## cesium lithium aluminum fluoride (Cs<sub>2</sub>LiAl<sub>3</sub>F<sub>12</sub>) [R-3m], Mg on the Li site, in the growth that favours it most
r2SCAN with HSE06 band edges results
defect formation enthalpy with the Fermi energy at midgap: -2.39 eV

## Os-Ga compound OsGa<sub>3</sub> [P4<sub>2</sub>/mnm], C on the Ga site, site 4c at 0 0.5 0, in the growth that favours it most
r2SCAN with HSE06 band edges results
defect formation enthalpy with the Fermi energy at midgap: 2.64 eV

## CaSb<sub>10</sub>O<sub>10</sub>S<sub>6</sub> [C2/c], Te on the Sb site, site 8f at 0.23 0.41 0.13, in the growth that favours it most
r2SCAN with HSE06 band edges results
remark: The perfect crystal gains by a distortion that a defect or a carrier set off in another calculation, so it is probably unstable at 0 K, and these numbers are for the undistorted form
defect formation enthalpy with the Fermi energy at midgap: 0.89 eV

## YPSe<sub>3</sub>S [P-1], Br on the Se site, site 2i at 0.43 0.26 0.38, in the growth that favours it most
r2SCAN+rVV10 with HSE06 band edges results
defect formation enthalpy with the Fermi energy at midgap: 1.07 eV

## indium aluminum nitride (In<sub>3</sub>AlN<sub>4</sub>) [Cm], Al vacancy, in equilibrium with the phases into which the crystal would decompose
r2SCAN with HSE06 band edges results
remark: further charges may be stable
defect formation enthalpy with the Fermi energy at midgap: 3.95 eV

## barium tin oxide (BaSn<sub>2</sub>O<sub>3</sub>) [C2/c], F on the O site, site 4e at 0 0.63 0.25, in the growth that favours it most
r2SCAN with HSE06 band edges results
defect formation enthalpy with the Fermi energy at midgap: 0.96 eV

## barium lanthanum oxide (BaLa<sub>2</sub>O<sub>4</sub>) [Fd-3m], H at an interstitial site, in the growth that favours it most
r2SCAN with HSE06 band edges results
defect formation enthalpy with the Fermi energy at midgap: 0.69 eV

## Cd3ZnS4 [P-43m], S on Zn's site, in the growth that favours it most
r2SCAN with HSE06 band edges results
defect formation enthalpy with the Fermi energy at midgap: 2.21 eV

## gallium aluminum nitride (GaAl<sub>7</sub>N<sub>8</sub>) [Cm], N-on-Ga antisite, in the growth that favours it most
r2SCAN with HSE06 band edges results
defect formation enthalpy with the Fermi energy at midgap: 9.21 eV

## lutetium gallium sulfide (Lu<sub>5</sub>GaS<sub>9</sub>) [P-1], interstitial S, in the growth that favours it most
r2SCAN with HSE06 band edges results
remark: further charges may be stable
defect formation enthalpy with the Fermi energy at midgap: 1.15 eV

## silver scandium sulfide (AgScS<sub>2</sub>) [P-3m1], Mg on the Sc site, in the growth that favours it most
r2SCAN with HSE06 band edges results
defect formation enthalpy with the Fermi energy at midgap: 0.21 eV

## BaAgSeF [P4/nmm], La on the Ba site, in the growth that favours it most
r2SCAN with HSE06 band edges results
remark: further charges may be stable
defect formation enthalpy with the Fermi energy at midgap: 0.36 eV

## cadmium zinc telluride (CdZn<sub>3</sub>Te<sub>4</sub>) [P-43m], In on the Cd site, in the growth that favours it most
r2SCAN+rVV10 with HSE06 band edges results
remark: further charges may be stable
defect formation enthalpy with the Fermi energy at midgap: 0.26 eV

## Ca-Ag-Bi compound CaAgBi [P6<sub>3</sub>mc], Bi vacancy, in the growth that favours it most
r2SCAN+rVV10 with HSE06 band edges results
remark: further charges may be stable
defect formation enthalpy with the Fermi energy at midgap: 2.30 eV

## NaLuS<sub>2</sub> (sodium lutetium sulfide) [R-3m], interstitial Na, in the growth that favours it most
r2SCAN with HSE06 band edges results
defect formation enthalpy with the Fermi energy at midgap: 0.30 eV

## La(CN<sub>2</sub>)Cl [P2<sub>1</sub>/m], interstitial La, in equilibrium with the phases into which the crystal would decompose
r2SCAN with HSE06 band edges results
defect formation enthalpy with the Fermi energy at midgap: 4.20 eV